DFT results

Q: What does r2SCAN+rVV10 give for a-Si-N (35 at.% N, balance Si, ρ = 2.403 g/cm³) (remark: a learned potential made the glass)?
A: The specific heat capacity in the harmonic approximation at 100 K is 0.230 J/(g K), the specific heat capacity in the harmonic approximation at 150 K is 0.397 J/(g K), the specific heat capacity in the harmonic approximation at 200 K is 0.534 J/(g K), the specific heat capacity in the harmonic approximation at 250 K is 0.641 J/(g K), the specific heat capacity in the harmonic approximation at room temperature is 0.724 J/(g K) and the specific heat capacity in the harmonic approximation at 400 K is 0.839 J/(g K).

Q: What does r2SCAN+rVV10 give for a-SiNH (atomic ratio Si:N:H = 49:11:40, ρ = 1.806 g/cm³) (remark: a learned potential made the glass)?
A: The specific heat capacity in the harmonic approximation at 500 K is 1.16 J/(g K) and the specific heat capacity in the harmonic approximation at 600 K is 1.23 J/(g K).

Task: estimate the r2SCAN meta-GGA result for Ca-Ti-La metallic glass (20 at.% Ti and 10 at.% La, balance Ca) (remark: a learned potential made the glass; the alloy has partly unmixed; some cells are partly ordered).
Answer: specific heat capacity in the harmonic approximation at 500 K 0.478 J/(g K) and specific heat capacity in the harmonic approximation at 600 K 0.480 J/(g K)

Task: estimate the r2SCAN+rVV10 result for a-Se-Ge-Te (25 at.% Ge and 25 at.% Te, balance Se) (remark: a learned potential made the glass).
Answer: specific heat capacity in the harmonic approximation at 500 K 0.273 J/(g K) and specific heat capacity in the harmonic approximation at 600 K 0.275 J/(g K)